Simulation summary

PtNi$_3$AuZn$_3$ [P$\bar{4}$m2] / PET-OMat-S (machine-learned potential) / C$_{44}$ 66.44 GPa
Pb2SSe [P4/mmm], +2% uniaxial strain along [001] / PBEsol / lowest zone-center optical phonon frequency (negative if imaginary) -49.96 cm⁻¹
ordered TaW$_{0.25}$Mo$_{0.75}$N$_2$ [C2/m], +1.5% biaxial strain parallel to (010) / PET-OMat-S (machine-learned potential) / volume per atom 11 Å3/atom
Ti$_5$VSn$_3$ [P6$_3$/mcm] / PBE / volume per atom 18 Å3/atom